Computed values

## α-aluminium oxide in #167, Zr_Al–H_i pair, q = -2, S = 1, approximate C3 symmetry
DD-PBE0 on HSE06 geometries results
total aluminum spin population: 0.12 electrons
total hydrogen spin population: 0.13 electrons
total oxygen spin population: 0.53 electrons
total zirconium spin population: 1.22 electrons

## AlN (aluminium nitride), O_N–Ti_Al pair, q = +1, S = 1/2, approximate Cs symmetry
DD-PBE0 on HSE06 geometries results
total aluminum spin population: 0.04 electrons
total nitrogen spin population: 0.04 electrons
total oxygen spin population: 0.03 electrons
total titanium spin population: 0.89 electrons